DFT results

1. LaAuO$_2$ (space group Pnnm), +1% biaxial strain parallel to (010): mBJ calculated direct band gap 3.216 eV
2. Ca$_2$CdZnO$_2$S$_2$ (space group P3m1): LDA m$_e$* 0.29 m₀
3. C18H14O2S2 (space group P-1), at 4 GPa: HSEsol m$_e$* 0.87 m₀
4. Pb$_2$ScBiO$_6$ (space group R$\bar{3}$), +1.5% uniaxial deformation along [0001], cell otherwise fixed: optPBE-vdW direction-averaged hole mass m$_h$ (harmonic mean) 1.688 m₀
5. AuZn2Pb (space group P4/mmm): r²SCAN average volume per atom 19.8 A^3/atom
6. Na$_2$AlGaS$_4$ (space group C2): GGA-PBEsol lowest optical phonon frequency at Γ (imaginary shown as negative) 92.16 cm⁻¹
7. MgVN$_2$ (space group P6$_3$/mmc): AM05 net magnetization 0.14 μ_B/atom
8. Ag$_5$Tl$_3$ (space group C2/m), same cell size and shape as Ag$_5$Al$_3$: GGA-PBEsol density of states within about 0.2 eV of the Fermi energy 0.254 states/eV per atom
9. Ir$_8$Ni$_3$ (space group C2/m), at 2.5 gigapascals: r²SCAN maximum distance from Ir to its first-shell neighbors 2.718 angstrom, ΔV/V -0.728 %
10. HfZrNi$_2$Au (space group Cmmm): WC+SOC density of states within about 0.2 eV of the Fermi energy 0.588 states/eV per atom
11. Th$_4$N$_2$Sb$_2$SO (space group C222): GGA-PBEsol calculated direct band gap 0.191 eV
12. Pt5CuAl4 (space group P4/mmm): HSE (remark: doubtful: the cell is unstable against strain in DFT) bulk modulus B 201 GPa
13. TaW$_5$Ti (space group Fmm2): MACE-MPA-0 (machine-learned potential) average volume per atom 16.4 A^3/atom
14. Ti5Pt3 (space group P4/mmm): r²SCAN average volume per atom 15.9 A^3/atom
15. CePd2Al3In5 (space group Cm), +1.5% biaxial strain in the (100) plane: GGA-PBEsol cell parameter a 12.08 angstrom, cell length b 4.747 angstrom, unit-cell parameter c 9.536 angstrom, crystal density 7.284 g/cm^3, ⟨d$_{NN}$⟩ 2.686 angstrom, minimum first-shell distance around Al 2.465 angstrom
16. Au6Sn5 (space group C2/c), +0.75% biaxial strain in the (001) plane: AM05 density of states within about 0.4 eV of the Fermi energy 0.382 states/eV per atom